Crystal & Case & Theory & Remark & ¹⁷O quadrupole coupling constant (C_Q) [MHz] \\
\hline
non-crystalline InGaZnO$_4$ formed by cooling at 3 kelvin per picosecond & O atom (bonded to 2 In and 2 Zn; 2.76 Å from the defect) at an O vacancy holding one H (charge +1; as H on metal; the missing O was bonded to 2 In, 1 Ga and 1 Zn; nearest metals In at 2.1 Å, Zn at 2.2 Å, Ga at 2.2 Å, In at 2.8 Å and Ga at 3.3 Å) & LAK on r2SCAN geometries & such values missed their lab check; a learned potential made the glass; includes a lasting rearrangement of the glass & 3.47 \\